First-principles data

Within r2SCAN+rVV10, the reaction Si(nBu)(OH)3 → Si(nBu)(OH)2* + OH* (Si(nBu)(OH)3 = butyltrihydroxysilane) on pristine (100) surface of TiN (supercell area of 1.16 nm²) is found to have a d_TS(Si–O) of the bond cleaved in the reaction of 2.31 Å and a lower bound for the imaginary normal-mode frequency of the first-order saddle point of 223 cm^-1.
An N atom (in C6H20HfN3O3Zr; bonded to 2 C and Hf; accepting an H bond from O; one of 3 alike) of the adsorbed product of the step Zr-O-H* + Hf(NMe2)4 → Zr-O-Hf(NMe2)3* + HNMe2 (earlier: ZrCl4 binds at O-H and loses Cl as HCl, then H2O replaces the grafted group's Cl with OH, releasing HCl (three times)) on α-cristobalite SiO2(101) surface with 4.9 single silanol groups per nm² (coverage = 0.61/nm2) was studied in PBEsol ΔSCF on r2SCAN+rVV10 geometries (remark: its lab check passed, but had no case like this; the product may have lower forms), where its N 1s binding energy (referenced to the vacuum level of the adsorbate-free surface, calibrated to one measured line) equals 403.16 eV.
Substitutional Pt on the Mo site at the maximum of the generalized stacking fault energy (GSFE) curve for 1/2[1-11] slip on the (110) plane in Mo (Im-3m, cubic) was studied in PBEsol on r2SCAN geometries (remark: not checked against measurements), where its E_seg at the site nearest the fault plane, negative for binding equals -0.951 eV.
gaseous In(MeCp)Me (name: methyl(methylcyclopentadienyl)indium) was studied in ωB97X-D3(BJ), where its In partial atomic charge (Hirshfeld) equals 0.34 e, its Hirshfeld charge q(MeCp) equals -0.21 e, its methyl ligand Hirshfeld charge q(Me) equals -0.13 e, its spin population (Hirshfeld) of the indium atom equals 0.51, its Hirshfeld spin population on the MeCp ligand equals 0.16 and its Hirshfeld spin population on the methyl ligand equals 0.33.
Within ωB97X-D3(BJ), the ligand redistribution Co(CH2CHCH2)(CO)3(g) + Si2H6(g) → CoH(CO)3(g) + CH2CHCH2SiH2SiH3(g) is found to have a bond length r(Co–C) (reactant 1, reacting bond) of 1.99 Å, a Mayer bond order of the first reactant's reacting cobalt–carbon bond of 1.93, a Hirshfeld charge of Co in the first reactant of -0.02 e, a second reactant's reacting Si–H bond length of 1.49 Å, a BO_Mayer(Si–H) of the reacting bond in reactant 2 of 0.95 and a Si Hirshfeld charge (reaction site, second reactant) of 0.2 e.
A free-standing 1.2 nm thick (111) film of Co (Fm-3m) (6 atomic layers) was studied in PBEsol, where its largest local magnetic moment on any atom equals 1.70 μ_B, its algebraically smallest magnetic moment on any atom (largest moment defined as positive) equals 1.60 μ_B and its net magnetic moment per 6-atom cell (sum of atomic moments) equals 9.84 μ_B.
Within B2GP-PLYP-D3(BJ)//ωB97X-D3(BJ), gaseous MoO(NMe2)⁻ (triplet, anion of: (dimethylamido)oxomolybdenum) (remark: the singlet is spin-contaminated, so the true gap is probably about twice this; spin-contaminated) is found to have an electronic energy difference (singlet minus triplet) of 0.23 eV.
pseudomorphic W on Pt(100) (1 monolayer) was studied in r2SCAN+rVV10, where its work function equals 5.29 eV, its min. distance, first deposited layer to substrate platinum atoms equals 2.70 Å, its Bader charge per atom in the first layer equals 0.50 e, its absolute Hirshfeld spin moment per atom of the top layer equals 0.00 μ_B and its top-layer ε_d relative to E_F equals -0.17 eV.
Within r2SCAN+rVV10, a 6-atom Cu cluster on bare Ge(100), with buckled dimers (p(2×2)) (lowest form found, unreacted with the surface) (remark: this method missed its lab check; an atom lies within the surface; includes the cost of raising sunken adatoms to the surface) is found to have an average adatom–adatom binding energy per atom of the cluster, isolated-adatom reference (positive = attractive) of 0.38 eV.
The reaction N-H* + Ru(EtCp)2 → N-Ru(EtCp)* + EtCpH (Ru(EtCp)2 = bis(ethylcyclopentadienyl)ruthenium) at a full inhibitor layer of 2,2,6,6-tetramethyl-3,5-heptanedione (enol) (bound by Hthd + NH2* → C11H19O2* + NH3; 1.7 per nm²), less one molecule per cell, on a-Si3N4 with an areal density of 4.3 per nm² for NH2 and 4.3 per nm² for NH (supercell area of 1.16 nm²) was studied in r2SCAN+rVV10 (remark: one patch of a glass that a learned potential made; the reference layer relaxed to a lower form; the slab has a lower form), where its atoms-in-molecules (AIM) charge of the reacting N atom at the transition state equals -1.60 e, its atoms-in-molecules (AIM) charge of the reacting H atom at the transition state equals 0.29 e, its atoms-in-molecules (AIM) charge of the reacting Ru atom at the transition state equals 0.80 e and its atoms-in-molecules (AIM) charge of the reacting C atom at the transition state equals -0.14 e.
the gas-phase EI fragmentation C2H4 + e⁻ → [CH2]⁺ + CH2 + 2e⁻ (parent molecule: ethylene) was studied in r2SCAN-D4//ωB97X-D3(BJ), where its E_th (thermochemical, 0 K) equals 17.49 eV.
Within detailed balance with unit sticking on rev-vdW-DF2, SiH3F on Si-terminated hexagonal MoSi2(10-11) (remark: this method missed its lab check on binding energies) is found to have a log10 of the desorption rate constant in s⁻¹ at 200 °C of 12.3, a log10 of the desorption rate constant in s⁻¹ at 300 °C of 12.6 and a log10 of the desorption rate constant in s⁻¹ at 400 °C of 12.8.
Within HISS, amorphous Ga2O3 containing an H_i defect (realization no. 4 of the 180-atom cell, electron chemical potential at the CBM, atomic reference ½H2) (remark: a learned potential made the glass; not checked against measurements; includes a lasting rearrangement of the glass) is found to have an E_form at the most stable site (OH beside 2 trapped e⁻, q = -1) of -0.61 eV.
Within r2SCAN+rVV10//rev-vdW-DF2, the dissociation of adsorbed N2H4 into 2 adsorbed NH2 on Rh(111) with 7.9 preadsorbed NH per nm² (A = 1.01 nm²) (remark: the same calculation in rev-vdW-DF2 missed its lab check on clean surfaces' barriers; the barrier may be too high, as the path starts above the reactants' lowest state; the layer rearranges into a higher form than its reference, and a lower one may exist; any barrier to entering the layer is left out; the slab's lower magnetic state isn't used) is found to have an apparent activation energy relative to the gas-phase reactant of 0.08 eV.
Within PBEsol, the band of the Mo-O stretch of O bonded to Mo (one mode per cell) at the reacting site after the step MoO2Cl2 → MoO2Cl* + Cl* on bare Si(100), with buckled dimers (p(2×2)) (1.2 nm² cell) (remark: the product may have lower forms) is found to have an average length of the bonds undergoing the stretching vibration of 1.670 Å.
Within CCSD(T)//ωB97X-D3(BJ), the gas-phase dissociative ionization e⁻ + Rh(CO)(CNMe) → Rh(CO) + CNMe⁺ + 2 e⁻ (CNMe: methyl isocyanide) (remark: not checked against measurements) is found to have an E_th (thermochemical, 0 K) of 13.11 eV.